Sn3Si5CGe7 (Cm) by r²SCAN -> D(E) averaged from about 0.4 eV below to about 0.4 eV above EF 0.073 states/eV per atom
Ca2RuSi2 (010) (C2/m, monoclinic), d_slab = 8.5 Å by optPBE-vdW -> work function Φ 3.58 eV
Ti2Ru4PtAl3 (R3m), neutral Ru vacancy (site 2 of 4), 30-atom cell, from the pure elements by r2SCAN+SOC (remark: doubtful: it includes the strain energy of another functional's geometry) -> defect formation energy 2.80 eV
La2Os4Ga3CuC2 (I4mm, tetragonal) by PET-MAD-S 1.6 (machine-learned potential) -> bulk modulus 139 GPa
CuHg2GaTe4 (I-42m), P substituting for Te, 1 in 16 by optB88-vdW -> calculated E_LUMO − E_HOMO 0.000 eV
La4GeBiTe2 (P2/m), Sb substituting for Bi, 1 in 4 by DFT-LDA -> D(E) averaged from about 0.4 eV below to about 0.4 eV above EF 0.325 states/eV per atom
Zr2NiZn3 (P63/mmc, hexagonal), tantalum-for-zirconium substitution, sublattice concentration 1/12 by r²SCAN -> substitution energy E_sub 0.91 eV
Ta3Pt4 (110) (I4/mmm, tetragonal), d_slab = 11.9 Å by GGA-PBEsol -> calculated bandgap energy 0.00 eV
Ti2VCN2 (I4/mmm, tetragonal) by DFT-LDA -> D(E) averaged from about 0.4 eV below to about 0.4 eV above EF 0.427 states/eV per atom
ZrAuInSn (Pmmm, orthorhombic), neutral indium-site vacancy, supercell of 32 atoms by GGA-PBEsol -> D(E) averaged from about 0.4 eV below to about 0.4 eV above EF 0.419 states/eV per atom
K5PtAuO2 (P4/mmm, tetragonal) by MACE-MPA-0 (machine-learned potential) -> polycrystalline shear modulus in the Voigt-Reuss-Hill approximation 10.75 GPa, VRH Young's modulus 27.31 GPa, elastic tensor component C11 34.10 GPa, elastic tensor component C12 6.68 GPa, elastic tensor component C13 10.22 GPa, elastic tensor component C33 64.74 GPa
Cr2CoIrC (C2/m) by r²SCAN (remark: doubtful: it includes the strain energy of another functional's geometry) -> formation enthalpy 0.14 eV atom⁻¹
La4Ga3Sn (Pmm2), Cd substituting for Ga (site 1 of 3), 1 in 12 by r²SCAN -> D(E) averaged from about 0.4 eV below to about 0.4 eV above EF 0.895 states/eV per atom
GaAl5As4Sb2 (P2, monoclinic) by DFT-LDA -> calculated largest spacing between adjacent energy levels near the Fermi level 0.810 eV, calculated E_LUMO − E_HOMO 0.810 eV
Pd6Al5 (Immm) by GGA-PBEsol -> bulk modulus 152 GPa
Pd5Sn (100) (Cmmm, orthorhombic), d_slab = 8.0 Å by HSE -> work function Φ 4.81 eV